Simulation summary

gaseous Co(NH2)(cod), name: amido(1,5-cyclooctadiene)cobalt; ωB97M-V//ωB97X-D3(BJ) (remark: the singlet is spin-contaminated, so the true gap may differ much); electronic energy difference (singlet minus triplet): 0.46 eV